First-principles data

crystal & space group & system & theory & remark & formation energy E$_f$ [eV] \\
\hline
CdHgZn$_3$Te$_5$ & Cm & neutral native Hg interstitial, 30-atom cell, μ$_i$ = μ$_i$(pure element) & mBEEF & doubtful: it includes the strain energy of another functional's geometry & 1.7 \\